Relaxed structures from a DFT study of these cases:
- an O vacancy with added H near the interface of amorphous HfO2 on amorphous Al2O3
- an O vacancy near the interface of amorphous HfO2 on amorphous Al2O3

They can include metastable forms and reference structures, such as a clean host or a free molecule. Learned potentials proposed many of the starting structures, and made any amorphous part.

A periodic cell (Al52HHf40O157, charge -1), relaxed in r2SCAN:
250
Lattice="11 0 0 0 11 0 0 0 23.3476" pbc="T T T"
Al 7.82 5.724 0.006
O 0.771 4.511 0.135
Hf 0.081 6.553 0.256
Hf 1.222 9.501 0.327
Hf 4.704 2.31 0.449
O 2.444 0.171 0.506
O 9.68 3.085 0.501
O 3.793 5.441 0.487
O 7.161 7.246 0.641
Hf 8.176 1.849 0.801
Hf 4.546 9.98 0.939
O 1.787 7.61 1.146
Hf 8.098 8.94 1.073
O 10.09 8.229 1.153
O 4.467 7.824 1.283
O 8.627 10.989 1.448
O 7.513 4.959 1.601
O 0.989 1.916 1.662
Hf 5.391 5.808 1.811
O 6.346 9.823 1.767
O 5.086 3.753 1.949
O 4.406 1.166 2.015
O 10.21 5.628 2.01
Hf 0.065 3.746 2.141
O 0.909 9.877 2.334
O 7.062 1.753 2.595
O 3.461 9.928 2.606
Hf 2.343 0.706 2.751
O 1.677 4.367 2.956
Hf 2.951 7.985 3.048
O 8.474 9.042 3.147
O 3.93 6.248 3.241
Hf 10.708 8.34 3.152
Hf 7.415 10.893 3.349
Hf 8.46 5.264 3.36
O 6.599 6.459 3.479
O 9.559 3.481 3.558
O 1.232 7.17 3.649
Hf 5.283 2.591 3.657
O 3.464 1.809 4.144
O 9.465 6.972 4.165
O 7.093 3.965 4.335
O 1.236 0.868 4.428
O 8.969 0.56 4.483
Hf 2.593 5.128 4.539
O 4.506 4.181 4.577
Hf 7.482 7.95 4.709
O 6.353 9.761 4.669
O 3.241 8.562 4.922
O 10.814 9.167 4.965
Hf 8.379 2.501 5.085
O 6.45 1.564 5.16
Hf 10.769 0.121 5.5
Hf 5.744 5.557 5.516
O 1.881 3.542 5.593
O 7.791 6.045 5.677
O 5.822 7.612 5.872
O 1.312 6.053 5.976
Hf 4.665 9.302 6.014
O 4.165 0.273 6.096
Hf 2.625 1.661 6.117
O 3.81 6.023 6.079
Hf 10.511 7.22 6.12
O 10.251 2.061 6.207
O 10.063 5.119 6.189
O 8.605 8.656 6.163
O 1.403 0.071 6.846
O 8.099 3.198 6.927
O 4.333 2.822 7.026
Hf 0.663 4.224 7.1
Hf 5.642 1.227 7.227
O 0.905 8.226 7.301
O 6.252 5.033 7.415
Hf 2.656 6.928 7.426
O 9.903 10.608 7.434
O 7.742 0.824 7.506
Hf 8.398 5.138 7.476
Hf 7.932 9.835 7.572
O 5.904 10.086 7.66
O 3.669 8.72 7.804
O 1.611 2.491 7.872
O 9.505 7.005 7.855
Hf 9.429 1.818 8.122
O 10.07 3.828 8.443
O 1.345 5.595 8.433
Hf 0.642 9.925 8.363
Hf 4.914 4.07 8.627
O 3.883 0.764 8.692
O 3.843 5.828 8.689
O 6.034 2.338 8.907
O 10.952 0.843 9.391
O 8.289 9.214 9.384
O 8.347 5.51 9.521
Hf 4.228 9.865 9.484
Hf 2.272 1.684 9.617
O 3.257 3.511 9.708
O 2.078 10.372 9.73
Hf 9.38 7.386 9.871
O 0.012 8.659 9.93
O 8.864 2.244 10.045
Hf 2.409 5.385 10.202
O 5.587 8.442 10.319
O 5.868 10.96 10.342
O 2.49 7.445 10.414
Hf 9.605 4.154 10.532
O 0.847 4.027 10.576
O 5.733 3.978 10.747
Hf 5.632 1.899 10.861
H 4.126 5.726 11.025
O 10.36 6.115 11.084
Hf 7.185 9.62 11.097
Hf 10.174 0.979 11.313
O 3.748 1.544 11.283
Hf 1.492 9.062 11.441
O 3.559 9.427 11.436
O 8.33 7.901 11.537
O 1.308 1.554 11.566
Hf 4.314 7.492 11.687
O 8.238 0.291 11.78
O 10.234 2.85 12.137
O 8.242 4.509 12.092
Al 6.486 4.797 12.079
O 10.935 10.232 12.102
Al 0.932 3.357 12.192
O 6.092 6.514 12.239
Al 2.723 1.269 12.735
O 6.456 2.025 12.721
Al 10.536 6.404 12.801
O 0.863 7.601 12.919
Al 7.441 7.381 13.03
O 6.776 9.125 13.045
O 0.653 4.992 13.165
Al 2.166 6.303 13.333
O 2.072 10.474 13.285
Al 8.091 1.297 13.359
O 2.202 2.994 13.395
O 4.199 0.695 13.675
O 9.821 0.787 13.679
O 8.942 6.424 13.675
O 3.861 8.216 13.731
O 6.547 4.469 13.878
Al 0.306 10.708 13.899
Al 8.316 4.513 13.994
Al 5.628 1.5 14.216
Al 3.625 10.043 14.247
O 8.61 2.793 14.316
O 7.023 0.439 14.573
O 4.358 5.624 14.573
Al 6.771 9.665 14.74
Al 1.533 4.085 14.765
O 6.671 7.333 14.802
O 0.856 1.228 14.91
Al 10.211 2.131 14.917
Al 4.813 7.265 14.94
O 1.925 5.855 15.095
Al 5.403 4.449 15.198
O 10.78 9.653 15.223
O 10.828 3.816 15.346
O 5.127 9.633 15.375
O 5.249 2.658 15.514
O 8.209 9.146 15.64
O 8.414 5.171 15.812
O 3.042 10.808 15.79
Al 8.2 7.259 15.861
O 2.416 3.181 16.024
Al 2.181 1.331 16.061
O 9.979 7.059 16.216
O 9.662 1.207 16.332
Al 10.262 5.192 16.446
Al 9.297 10.402 16.365
Al 0.042 8.448 16.501
O 4.217 7.297 16.623
Al 2.342 6.276 16.801
O 5.864 4.848 16.923
Al 4.325 10.272 16.999
O 1.608 7.92 17.153
Al 5.548 2.303 17.279
O 7.27 2.834 17.439
Al 7.64 4.671 17.367
O 0.762 5.489 17.354
O 7.347 7.123 17.464
O 5.36 0.624 17.582
Al 8.558 1.653 17.591
O 10.335 9.681 17.642
O 8.005 10.991 17.605
Al 5.581 7.56 17.739
O 2.533 1.539 17.763
Al 2.561 3.378 17.804
O 3.208 5.152 17.925
O 9.608 4.391 17.953
O 5.47 9.253 18.003
O 2.94 10.061 18.206
O 4.426 3.133 18.461
Al 4.917 4.947 18.482
Al 6.736 10.333 18.62
Al 2.1 8.651 18.687
O 1.179 3.514 18.953
Al 0.193 5.021 19.019
O 7.636 5.144 19.102
O 5.315 6.568 19.146
O 9.188 2.055 19.159
Al 7.988 7.034 19.248
Al 10.69 10.364 19.239
Al 2.703 0.494 19.259
O 7.587 8.929 19.45
O 0.864 0.62 19.541
O 9.7 6.962 19.511
Al 8.835 3.855 19.602
O 0.686 8.991 19.695
O 3.065 7.915 19.931
O 1.108 6.258 19.958
O 6.708 0.447 20.108
Al 1 2.28 20.202
O 2.752 1.975 20.313
O 5.361 4.444 20.293
Al 3.977 3.202 20.408
O 9.459 10.778 20.401
Al 8.278 1.276 20.531
O 10.286 4.25 20.548
Al 10.997 7.561 20.466
O 3.809 10.645 20.528
Al 2.694 6.31 20.762
O 7.843 3.044 20.854
Al 5.752 6.113 20.97
O 7.258 7.043 20.973
O 2.977 4.531 21.104
Al 4.001 8.888 21.124
Al 7.255 8.785 21.166
Al 5.298 0.328 21.269
O 5.08 2.256 21.43
Al 6.399 3.509 21.646
O 5.668 9.398 21.579
O 4.342 6.973 21.695
O 0.482 2.412 21.907
Al 9.555 10.639 22.147
O 0.09 8.088 22.176
O 8.491 1.026 22.308
Al 10.398 3.883 22.348
O 6.443 5.128 22.402
O 1.96 6.35 22.415
O 8.401 9.318 22.423
O 9.472 5.552 22.719
O 3.133 8.97 22.754
Al 2.519 4.568 22.888
O 0.1 10.957 22.879
O 5.202 0.424 23.046
O 2.837 2.807 23.222
Al 1.365 1.551 23.273
O 6.636 2.751 23.296
Al 3.335 7.159 23.344

A periodic cell (Al52HHf40O157, charge +3), relaxed in r2SCAN:
250
Lattice="11 0 0 0 11 0 0 0 23.3476" pbc="T T T"
Al 3.333 7.16 0.059
O 0.744 4.513 0.161
Hf 0.044 6.547 0.294
Hf 1.195 9.484 0.297
Hf 4.691 2.246 0.44
O 9.66 3.093 0.508
O 2.431 0.146 0.578
O 3.772 5.452 0.576
O 7.036 7.238 0.66
Hf 8.17 1.84 0.775
Hf 7.991 8.933 1.017
Hf 4.456 9.992 1.06
O 9.955 8.192 1.163
O 1.713 7.631 1.282
O 4.381 7.832 1.414
O 8.584 10.981 1.483
O 7.467 4.989 1.589
O 0.953 1.914 1.678
O 6.293 9.841 1.778
Hf 5.37 5.817 1.853
O 5.061 3.725 1.974
O 10.178 5.607 2.035
O 4.398 1.087 2.05
Hf 0.036 3.734 2.123
O 0.794 9.973 2.298
O 7.05 1.778 2.623
Hf 2.29 0.709 2.754
O 3.38 9.878 2.843
O 1.674 4.414 2.929
Hf 10.532 8.588 3.106
Hf 2.796 7.953 3.171
O 8.395 9.066 3.152
Hf 8.468 5.297 3.293
Hf 7.393 10.909 3.315
O 3.857 6.276 3.388
O 9.546 3.49 3.548
O 6.575 6.452 3.533
Hf 5.284 2.562 3.633
O 0.973 7.418 3.823
O 3.396 1.909 4.1
O 9.372 7.039 4.166
O 7.13 4.035 4.377
O 8.919 0.625 4.517
O 1.219 0.828 4.462
Hf 2.683 4.896 4.495
O 4.596 4.187 4.574
O 6.229 9.766 4.577
Hf 7.442 7.983 4.74
O 10.61 9.263 5.025
Hf 8.382 2.58 5.087
O 6.448 1.643 5.258
O 3.151 8.251 5.281
Hf 10.682 0.185 5.525
O 1.748 3.446 5.528
Hf 5.813 5.571 5.534
O 1.437 6.015 5.846
O 7.773 6.133 5.798
O 5.69 7.588 5.843
Hf 10.689 7.181 5.872
Hf 4.693 9.388 5.939
O 4.172 0.334 6.056
Hf 2.58 1.63 6.056
O 10.097 5.138 6.117
O 8.346 8.839 6.239
O 10.257 2.136 6.263
O 3.882 5.566 6.556
O 1.403 0.09 6.855
O 4.261 2.855 6.857
O 8.115 3.263 6.966
Hf 0.658 4.228 7.028
Hf 2.699 7.148 7.167
O 0.951 8.27 7.216
Hf 5.63 1.38 7.251
O 6.277 5.099 7.527
Hf 8.444 5.202 7.504
O 9.883 10.71 7.477
O 5.864 10.194 7.604
O 9.628 7.039 7.732
Hf 7.925 9.955 7.712
O 7.663 0.957 7.825
O 3.692 8.821 7.834
O 1.699 2.571 7.875
Hf 9.422 1.934 8.168
Hf 4.559 4.308 8.2
O 1.508 5.663 8.309
Hf 0.679 10.01 8.349
O 10.14 3.918 8.458
O 3.968 0.941 8.638
O 5.809 2.8 8.989
O 3.851 6.268 9.194
Hf 4.298 10.074 9.33
O 10.974 0.923 9.406
O 8.547 9.222 9.447
Hf 2.2 1.745 9.643
O 8.488 5.578 9.599
Hf 9.593 7.358 9.698
O 2.148 10.572 9.662
O 3.257 3.797 9.8
O 0.349 8.557 9.903
O 5.863 8.596 9.989
O 8.908 2.393 10.142
Hf 1.944 5.369 10.218
O 5.971 0.057 10.36
O 0.882 3.68 10.48
Hf 9.746 4.201 10.643
O 10.854 6.075 10.747
Hf 4.595 7.278 10.748
Hf 5.621 1.986 10.843
O 3.468 8.927 10.927
H 4.231 4.058 11.006
Hf 7.336 9.697 11.055
O 3.751 1.511 11.193
Hf 10.212 1.037 11.355
O 1.343 1.465 11.612
O 5.072 4.026 11.551
O 8.671 7.712 11.565
Hf 1.426 9.051 11.568
O 8.299 0.319 11.742
O 2.957 6.411 11.723
O 6.034 6.613 12.075
O 10.92 10.216 12.057
O 10.349 2.859 12.234
Al 1.093 3.239 12.256
O 9.15 5.078 12.509
Al 9.996 6.727 12.582
Al 2.799 1.176 12.716
O 6.468 1.97 12.7
Al 5.503 5.129 12.827
O 0.666 7.566 12.793
O 1.263 4.906 12.95
O 6.858 9.154 12.912
Al 7.389 7.436 13.016
O 2.07 10.407 13.2
Al 8.069 1.203 13.393
O 2.389 2.798 13.427
Al 2.105 6.545 13.403
O 4.243 0.502 13.576
O 9.83 0.742 13.648
O 6.7 4.511 13.923
O 8.869 7.095 13.947
O 3.297 8.052 13.883
Al 0.289 10.694 13.937
Al 8.464 4.413 14.055
Al 5.599 1.409 14.179
O 8.599 2.698 14.285
O 4.511 5.529 14.255
Al 3.499 9.935 14.276
O 6.963 0.325 14.546
Al 1.677 4.109 14.675
O 6.504 7.421 14.693
Al 6.721 9.529 14.71
O 0.866 1.192 14.89
Al 10.248 2.122 14.881
Al 4.669 7.389 14.88
O 2.049 5.866 15.093
O 10.886 3.866 15.162
O 4.995 9.405 15.209
O 10.802 9.604 15.213
Al 5.5 4.4 15.274
O 5.273 2.623 15.465
O 8.522 5.15 15.723
Al 8.339 7.288 15.716
O 8.158 9.154 15.679
O 3.05 10.828 15.768
O 2.434 3.196 16.018
Al 2.182 1.357 16.058
O 9.665 1.208 16.296
O 10.06 7.042 16.282
Al 10.342 5.194 16.418
Al 9.268 10.393 16.394
Al 0.084 8.446 16.539
O 4.227 7.103 16.559
Al 2.387 6.26 16.843
O 5.88 4.876 16.913
Al 4.285 10.241 16.996
O 1.654 7.907 17.189
Al 5.584 2.261 17.275
Al 7.704 4.794 17.348
O 7.286 2.87 17.383
O 0.825 5.439 17.35
O 7.424 6.972 17.351
O 5.378 0.565 17.508
O 8.016 0.017 17.617
Al 8.569 1.683 17.565
Al 5.643 7.454 17.635
O 10.352 9.692 17.637
O 2.526 1.532 17.76
Al 2.561 3.376 17.82
O 5.51 9.174 17.807
O 9.608 4.429 17.921
O 3.234 5.122 17.983
O 2.955 10.046 18.217
O 4.472 3.094 18.442
Al 4.948 4.91 18.512
Al 6.712 10.3 18.55
Al 2.11 8.639 18.733
O 1.168 3.506 18.966
Al 0.193 5.02 19.027
O 9.179 2.057 19.148
O 7.627 5.126 19.119
O 5.375 6.563 19.117
Al 7.985 7.001 19.243
Al 10.687 10.359 19.241
Al 2.684 0.489 19.271
O 7.534 8.872 19.376
O 9.692 6.971 19.54
O 0.854 0.615 19.555
Al 8.814 3.836 19.598
O 0.684 8.989 19.717
O 1.091 6.243 20.011
O 3.064 7.887 19.973
O 6.673 0.408 20.08
Al 0.985 2.276 20.212
O 2.743 1.975 20.314
O 5.322 4.441 20.305
Al 3.954 3.201 20.447
O 9.429 10.752 20.385
Al 8.245 1.252 20.5
Al 10.987 7.563 20.493
O 10.257 4.246 20.55
O 3.763 10.622 20.556
O 7.81 3.012 20.845
Al 2.674 6.296 20.821
Al 5.744 6.119 20.972
O 7.266 7.036 21
Al 7.243 8.785 21.109
O 2.96 4.522 21.181
Al 3.989 8.867 21.163
Al 5.275 0.28 21.272
O 5.053 2.238 21.474
O 5.662 9.382 21.542
Al 6.38 3.492 21.65
O 4.336 6.963 21.745
O 0.475 2.419 21.923
Al 9.552 10.629 22.126
O 0.105 8.116 22.223
O 8.479 1.011 22.302
Al 10.384 3.887 22.338
O 6.415 5.107 22.395
O 8.371 9.315 22.406
O 1.949 6.368 22.496
O 9.45 5.574 22.745
O 3.122 8.957 22.821
O 0.099 10.967 22.873
Al 2.507 4.562 22.95
O 5.13 0.354 23.066
Al 1.341 1.54 23.281
O 6.612 2.733 23.319
O 2.822 2.79 23.281
Al 7.77 5.752 23.316

A periodic cell (Al52HHf40O157, charge +1), relaxed in r2SCAN:
250
Lattice="11 0 0 0 11 0 0 0 23.3476" pbc="T T T"
Al 3.322 7.157 0.045
O 0.747 4.51 0.16
Hf 0.049 6.547 0.28
Hf 1.185 9.485 0.313
Hf 4.69 2.264 0.44
O 9.658 3.086 0.509
O 2.414 0.151 0.551
O 3.769 5.446 0.551
O 7.067 7.233 0.656
Hf 8.159 1.841 0.779
Hf 8.013 8.932 1.028
Hf 4.471 9.991 1.024
O 9.988 8.206 1.15
O 1.713 7.616 1.245
O 4.396 7.828 1.379
O 8.583 10.98 1.461
O 7.472 4.974 1.604
O 0.959 1.925 1.669
O 6.3 9.831 1.767
Hf 5.364 5.817 1.857
O 4.391 1.1 2.022
O 5.058 3.732 1.972
O 10.178 5.613 2.033
Hf 0.038 3.743 2.14
O 0.814 9.935 2.317
O 7.035 1.76 2.603
Hf 2.304 0.714 2.745
O 3.388 9.899 2.762
O 1.653 4.396 2.993
Hf 10.574 8.49 3.121
O 8.42 9.052 3.145
Hf 2.837 7.972 3.169
Hf 8.457 5.287 3.334
O 3.865 6.265 3.343
Hf 7.388 10.897 3.327
O 6.58 6.446 3.522
O 9.545 3.487 3.56
Hf 5.298 2.589 3.654
O 1.042 7.319 3.804
O 3.435 1.87 4.106
O 9.409 7.018 4.173
O 1.219 0.862 4.435
O 7.101 3.987 4.36
O 8.936 0.589 4.486
Hf 2.659 4.981 4.538
O 4.566 4.213 4.585
O 6.252 9.739 4.584
Hf 7.469 7.967 4.739
O 10.678 9.215 5.011
Hf 8.394 2.536 5.095
O 6.466 1.595 5.226
O 3.205 8.33 5.152
Hf 10.71 0.156 5.513
O 1.816 3.487 5.579
Hf 5.836 5.553 5.56
O 7.825 6.057 5.725
O 5.737 7.561 5.852
Hf 2.592 1.619 6.047
O 1.5 6.047 5.975
Hf 10.731 7.189 5.955
Hf 4.693 9.349 5.967
O 4.173 0.302 6.089
O 10.239 2.073 6.242
O 10.186 5.14 6.159
O 8.395 8.791 6.233
O 3.929 5.581 6.624
O 1.413 0.059 6.805
O 4.296 2.833 6.853
O 8.146 3.261 6.942
Hf 0.739 4.242 7.135
Hf 5.657 1.335 7.266
O 1.008 8.247 7.267
Hf 2.718 7.039 7.426
O 9.911 10.664 7.447
O 6.345 5.112 7.523
Hf 8.497 5.18 7.507
O 5.911 10.166 7.608
Hf 7.957 9.93 7.701
O 7.714 0.935 7.768
O 9.651 7.039 7.751
O 3.729 8.787 7.84
O 1.675 2.487 7.863
Hf 9.457 1.911 8.182
Hf 4.637 4.251 8.221
Hf 0.697 10.009 8.357
O 10.164 3.893 8.457
O 1.553 5.598 8.464
O 4.045 0.935 8.693
O 5.912 2.742 8.895
O 3.816 6.343 9.271
O 10.941 0.866 9.408
O 8.518 9.197 9.44
Hf 4.353 10.035 9.373
O 8.52 5.551 9.585
O 2.173 10.565 9.62
Hf 2.266 1.755 9.653
O 3.341 3.676 9.688
Hf 9.59 7.352 9.742
O 0.301 8.605 9.896
O 8.942 2.397 10.149
O 5.82 8.537 10.066
O 6.036 0.035 10.307
Hf 2.16 5.319 10.443
O 0.934 3.675 10.482
Hf 9.787 4.218 10.678
Hf 5.626 1.974 10.789
O 10.773 6.117 10.858
H 4.619 4.34 11.008
Hf 4.445 7.312 10.961
O 3.562 9.183 11.091
Hf 7.312 9.633 11.066
O 3.775 1.512 11.238
Hf 10.21 1.001 11.361
O 5.486 3.989 11.382
O 2.374 7.074 11.506
Hf 1.472 9.011 11.536
O 1.367 1.434 11.589
O 8.62 7.744 11.586
O 8.306 0.283 11.728
O 10.916 10.201 12.078
Al 1.129 3.199 12.227
O 6.008 6.709 12.172
O 10.393 2.844 12.26
O 9.143 5.071 12.531
Al 9.929 6.765 12.604
Al 2.794 1.135 12.721
O 6.442 1.88 12.675
Al 5.286 5.179 12.717
O 1.465 4.935 12.79
O 0.492 7.633 13.001
O 6.844 9.194 12.972
Al 7.324 7.463 13.073
O 2.049 10.384 13.228
Al 8.039 1.172 13.368
O 2.368 2.764 13.446
Al 1.975 6.649 13.388
O 4.219 0.495 13.618
O 9.793 0.729 13.655
O 6.6 4.541 13.841
O 3.304 8.036 13.882
Al 0.257 10.662 13.91
Al 8.349 4.416 14.006
O 8.785 7.076 13.976
Al 5.59 1.401 14.171
O 8.559 2.703 14.238
O 4.469 5.536 14.343
Al 3.477 9.933 14.289
O 6.955 0.34 14.594
Al 1.719 4.117 14.636
Al 10.227 2.139 14.82
O 6.461 7.463 14.782
Al 6.688 9.549 14.755
O 0.833 1.184 14.872
Al 4.633 7.329 14.896
O 10.911 3.884 15.098
O 1.975 5.889 15.062
Al 5.505 4.402 15.238
O 10.746 9.635 15.242
O 4.961 9.449 15.261
O 5.273 2.623 15.46
O 8.485 5.105 15.709
Al 8.289 7.31 15.728
O 8.135 9.171 15.715
O 2.999 10.818 15.782
Al 2.146 1.355 16.035
O 2.429 3.202 16.005
O 9.653 1.25 16.277
O 10.013 7.034 16.286
Al 10.319 5.179 16.369
Al 9.271 10.422 16.372
Al 0.032 8.444 16.535
O 4.171 7.132 16.587
Al 2.348 6.264 16.819
O 5.866 4.874 16.901
Al 4.276 10.237 16.975
O 1.606 7.908 17.181
Al 5.568 2.263 17.258
Al 7.686 4.782 17.337
O 0.795 5.434 17.326
O 7.267 2.872 17.402
O 7.401 6.979 17.365
O 5.356 0.57 17.514
O 8.012 0.042 17.614
Al 8.568 1.703 17.555
Al 5.615 7.463 17.63
O 10.323 9.699 17.646
O 2.493 1.536 17.744
Al 2.54 3.377 17.8
O 5.501 9.181 17.828
O 9.598 4.416 17.901
O 3.205 5.123 17.963
O 2.946 10.043 18.212
O 4.45 3.098 18.432
Al 4.922 4.915 18.486
Al 6.711 10.311 18.539
Al 2.091 8.64 18.714
O 1.151 3.509 18.954
Al 0.173 5.023 19.001
O 9.182 2.06 19.145
O 7.628 5.131 19.11
O 5.347 6.56 19.105
Al 7.98 7.008 19.225
Al 10.672 10.362 19.24
Al 2.674 0.491 19.252
O 7.546 8.892 19.372
O 9.688 6.962 19.523
O 0.844 0.615 19.554
Al 8.808 3.839 19.588
O 0.671 8.99 19.711
O 1.087 6.242 19.983
O 3.048 7.894 19.959
O 6.669 0.412 20.075
Al 0.975 2.28 20.201
O 2.734 1.978 20.297
O 5.321 4.442 20.288
Al 3.952 3.2 20.419
O 9.423 10.76 20.39
Al 8.241 1.256 20.492
O 10.25 4.247 20.545
Al 10.982 7.557 20.479
O 3.756 10.629 20.546
O 7.801 3.015 20.829
Al 2.67 6.295 20.797
Al 5.741 6.119 20.954
O 7.251 7.046 20.969
Al 7.236 8.792 21.101
Al 3.976 8.871 21.148
O 2.955 4.52 21.154
Al 5.268 0.291 21.259
O 5.05 2.244 21.451
O 5.65 9.385 21.534
Al 6.374 3.498 21.636
O 4.329 6.962 21.723
O 0.469 2.418 21.915
Al 9.533 10.636 22.132
O 0.091 8.099 22.204
O 8.465 1.021 22.294
Al 10.377 3.885 22.34
O 6.426 5.114 22.38
O 8.361 9.315 22.402
O 1.945 6.358 22.468
O 9.446 5.559 22.742
O 3.113 8.956 22.804
Al 2.505 4.561 22.927
O 0.079 10.959 22.878
O 5.139 0.373 23.048
Al 1.337 1.544 23.277
O 6.61 2.743 23.304
O 2.82 2.792 23.26
Al 7.774 5.73 23.339
